Calculated properties

Na2Ti15N18 [P-31m]; r²SCAN; surface energy γ of the lowest-energy face in its most stable termination 0.71 J/m2